open-framework Si (Si24) [Cmcm], neutral Si vacancy (site 2 of 3), 36-atom cell, from the pure elements by PW91 (remark: doubtful: it includes the strain energy of another functional's geometry) => defect formation energy 3.8 eV
Ni2PI [No. 8] by GGA-PBE => volume per atom 18 Å³/atom